Calculations on the reaction IrCl(CO)3* → Ir(CO)3* + Cl* on Si-terminated IrSi(011) (axes b < a < c) precovered with 3.8 N(CH3)2 per nm² (periodic surface cell of 1.57 square nanometres) with r²SCAN+rVV10//rev-vdW-DF2 (remark: the same calculation in rev-vdW-DF2 missed its lab check on clean surfaces' barriers; it binds differently on the clean surface) yield a change in apparent activation energy relative to the clean surface, both measured from the gas phase of 0.33 eV.

With rev-vdW-DF2, we obtain for the reaction Cu(Me-amd)* → Cu(CH3NC(CH3)NCH2)* + H* on Al-terminated θ-CuAl2(001) precovered with 21.9 Cu per nm² (1.46 nm² cell, Me-amd: N,N'-dimethylacetamidinate) (remark: the layer has a lower arrangement that the search missed; the surface itself rearranges; counts from the reactant's rearranged layer; the top may be too high, as its layer is in a higher form than the reactant's; the layer is metastable) a transition-state C–H bond length for the bond being broken of 1.81 Å, an imaginary frequency of the transition state (magnitude, rigid slab) of 542 1/cm, a net adsorbate charge at the transition state from Bader analysis of -0.65 e and a zero-point energy correction to the forward activation energy of -0.17 eV.